Calculated properties

PBEsol run on FePt (iron platinum) (space group R-3m, #166) finished: crystallographic density D_x = 15.44 g/cm^3, mean nearest-neighbour (NN) spacing = 2.659 Å, lattice constant a = 2.686 Å, cell length c = 12.96 Å, mean bond length between the Fe site and its 12 nearest neighbours = 2.673 Å [experimental value: FePt (P4/mmm): density = 15.5 g/cm³ (equiatomic permanent-magnet alloy)]